First-principles data

Q: What does DFT (LDA) give for Nb substituting for Hf (site 2 of 2) in Hf3ZrO8 (space group Pmm2) (1 in 6)?
A: The largest atomic spin magnetic moment is 0.440 μ_B.

Task: estimate the PW91 result for Bi incorporated on the Se sublattice (next to 3 Sn) in TiSnSe4 (space group P-3m1) (25% Bi doping).
Answer: density of states N(E) averaged over approximately E_F ± 0.4 eV 0.455 states/eV per atom

Task: estimate the DFT-PBEsol result for InGa2AlP4 (space group Cm).
Answer: theoretical band gap E_g 1.08 eV

Task: estimate the PET-OMat-S (machine-learned potential) result for L12 LiAl3.
Answer: V/N 16.3 Å^3/atom